Calculated properties

zircon-type ZrSiO₄, Y at the Zr position adjacent to H in an interstitial position (Y_Zr–Hᵢ), charge -1, spin 1/2, about C1 symmetry, nucleus: Zr with 8 O at 2.16 to 2.35 Å and 1 H at 2.55 Å, with the most spin by PBEsol on HSE06 geometries (remark: hardly checked against measurements for such a metal; this charge is never the stable one; much of the isotropic part may be the PAW potential's error; the isotropic part is numerically unsure by about 3 MHz; the orbital term is left out, and may be large; the isotropic part lacks core polarization) => isotropic hyperfine parameter a for zirconium-91 95.6 MHz